Simulation summary

| compound | symmetry | system | theory | remark | result |
|---|---|---|---|---|---|
| As-site-doped InAs (F-43m) with 6.6×10²⁰ Si atoms per cm³ (3.7% of that sublattice) | - | periodic array of neutral dopants, at the undoped r2SCAN+rVV10 lattice, no spin-orbit coupling | TASK on r2SCAN geometries | not checked against measurements | Fermi level below the valence band edge (undoped host with as many holes in jellium) 0.209 eV |
| added chlorine atom in amorphous Ti$_{37}$Al$_{27}$C$_{36}$ | - | mean over cells, without zero-point energy | PBEsol on rescaled r2SCAN geometries | not checked against measurements; for H in metallic glasses such barriers are mostly above the measured ones; a learned potential made the glass | activation energy of permeation (per atom, from Cl2 gas) 1.59 eV |
| gaseous Ru(acac)(cod)⁺ | - | triplet, cation of: (acetylacetonato)(1,5-cyclooctadiene)ruthenium | ωB97X-D3(BJ) | - | Ru-O distance (center to ligand) 1.985 Å; shortest Ru-C distance (center to ligand) 2.185 Å; longest Ru-C distance (center to ligand) 2.200 Å; O-Ru-O angle 89 degrees; smallest O-Ru-cod angle 135 degrees; largest O-Ru-cod angle 136 degrees |
| titanium trialuminide (TiAl$_3$) | I4/mmm | $\mathrm{N_{i}}$ defect, most stable site, N next to 4 Al and 2 Ti, N taken from NH3 with release of H2 | RPBE on rescaled r2SCAN geometries | not checked against measurements | solution energy (without zero-point energy) 0.46 eV; solution energy (with zero-point energy from r2SCAN) 0.04 eV |
| 180° domain wall on (010) in ferroelectric orthorhombic Pca2_1 Hf$_{0.5}$Zr$_{0.5}$O$_2$ with Nd substituted for Hf at the wall | - | with the tetragonal pattern reversed and the polar layers in register, which is locally Pbca, cations ordered in planes that alternate along c, charge -1, defect at (0, 0, 0) of the non-polar parent's cell, one defect per 53 Å² of wall, wall moving with oxygen crossing the cation plane | r2SCAN on r2SCAN+rVV10 geometries | not checked against measurements; uncorrected for its images' field, which can attract the wall | barrier for the wall to step through the defect (easier direction) 0.831 eV; barrier for the wall to step through the defect (harder direction) 0.898 eV; highest overall climb for the wall to pass the defect (easier direction) 0.861 eV; highest overall climb for the wall to pass the defect (harder direction) 0.928 eV |
| gas-phase formation of MoH(O)$_2$F and SiHCl$_2$F from MoO$_2$F$_2$ and SiH$_2$Cl$_2$ via ligand exchange | - | - | ωB97X-D3(BJ) | - | Mo-H distance (new bond in the first product) 1.70 Å; Mo-H Mayer bond order (new bond in the first product) 0.93; Hirshfeld charge on the Mo in the first product 0.97 e; Si-F distance (new bond in the second product) 1.59 Å; Si-F Mayer bond order (new bond in the second product) 1.15; Hirshfeld charge on the Si in the second product 0.43 e |
| bilayer of α-In2Se3 (fourfold side down) on α-In2Se3 (fourfold side up) in AcBbA AbBcA stacking | - | under a vertical pressure of 0.5 GPa, sites lettered from the bottom, anions in capitals | HSE06-D3(BJ) on r2SCAN+rVV10 geometries | not checked against measurements; a layer's own planes slip at some shifts, so it may keep its form only by symmetry; sensitive to the layer spacing, which this method didn't relax | energy (enthalpy) relative to AcBbA BcCaB stacking 176.98 meV per unit cell |
| HfO$_2$/SiO$_2$ on Si$_{0.75}$Ge$_{0.25}$(001) pseudomorphically strained to Si | - | O atom (bonded to 2 Si at 1.61 to 1.68 Å with an angle of 139°; 1.6 Å from the defect's centre; 0.2 Å into the Si0.75Ge0.25 from the Si0.75Ge0.25/SiO2 interface at the channel's upper face) at a Si dangling bond (backed by one Ge, one O and one Si) (charge +1; 0.9 Å into the Si0.75Ge0.25 from the Si0.75Ge0.25/SiO2 interface at the channel's upper face) in a stack | HSE06 ΔSCF | atoms' shifts narrowly missed their lab check; one small model of the interface; the alloy is an ordered stand-in; includes this model's interface dipole | core-level O 1s binding-energy shift (relative to the mean line inside the amorphous SiO2 on the channel's upper face without the defect) -0.36 eV |
| copper dialuminide (CuAl$_2$) | I4/mcm | $\mathrm{Ru_{Cu}}$ defect | DFT-PBEsol | not checked against measurements | formation energy relative to that of Ru's most stable site (extreme Cu-rich limit, where a native defect costs no energy) 0.00 eV; formation energy relative to that of Ru's most stable site (extreme Al-rich limit, where a native defect costs no energy) 0.00 eV; formation energy relative to that of Ru's most stable site (chemical potentials midway between their two extremes) 0.00 eV |
| Al(N(CH3)2)F2 adsorbed on Al-terminated Al3Ta(110) | - | - | r2SCAN+rVV10//rev-vdW-DF2 | the same calculation in rev-vdW-DF2 missed its lab check on binding energies | harmonic free energy of adsorption at 10 Pa (200 °C) -1.60 eV; harmonic free energy of adsorption at 10 Pa (300 °C) -1.31 eV; harmonic free energy of adsorption at 10 Pa (400 °C) -1.03 eV |
| bcc W(110) / D022 Al3Ti(112) junction | - | listed from the bottom up, matched at 12:3 surface cells, strained by up to 1.1%, close-packed rows parallel | RPBE | the same calculation in r2SCAN missed its lab check; an idealized interface | work of adhesion (between the lower W and the upper Al3Ti) 3.85 J/m² |
| Ir(111) clean surface | - | reaction GaMe3 → GaMe2* + Me* (dissociative adsorption), 1.02 nm² cell | r2SCAN+rVV10 | - | zero-point correction to the reaction energy (from the separated reactants to the product) 0.04 eV |
| acetic acid adsorbed on Si0.5Ge0.5(100), with OH on each dimer's Si and H on its Ge, on alternate sides of the row | - | coverage 0.82 per nm², intact | ωB97M-V//r2SCAN+rVV10 | not checked against measurements; one random arrangement of the alloy; at best metastable, as a reacted form is lower in r2SCAN+rVV10 | adsorption energy (negative if bound) -0.87 eV |
| amorphous SiO$_2$ bearing 4.1 OH groups per square nanometer | - | C atom (in a molecule with no bond to the surface; bonded to 3 H and C) of intact adsorbed butanal, coverage 0.69 per nm² | PBEsol ΔSCF on r2SCAN+rVV10 geometries | not checked against measurements; one small patch, and a learned potential made the glass; the surface is metastable, as it has a lower form; at best metastable, as a reacted form is lower | core-level C 1s binding-energy shift (relative to C bonded to 3 H and C in gaseous butanal) -0.93 eV |
| one tantalum atom on an unsupported 1H-phase MoSe$_2$ monolayer with one selenium vacancy on the upper side | - | - | r2SCAN+rVV10 | not checked against measurements; the path crosses beside the opening; from below, a trap on the path costs more to leave; assumes that the spin changes freely | barrier to pass through the sheet from where it lands (from above) 4.16 eV; barrier to pass through the sheet from where it lands (from below) 0.03 eV |
| YCu$_2$Si$_2$ | I4/mmm | r2SCAN structure | r2SCAN + SOC + Boltzmann transport with a constant mean free path | the same calculation in r2SCAN missed its lab check | ordinary weak-field Hall coefficient at 295 K (negative if electron-like) (field along a) 3.73 ×10⁻¹⁰ m³/C; ordinary weak-field Hall coefficient at 295 K (negative if electron-like) (field along c) 2.44 ×10⁻¹⁰ m³/C; ordinary weak-field Hall coefficient at 295 K (negative if electron-like) (averaged over directions) 3.30 ×10⁻¹⁰ m³/C |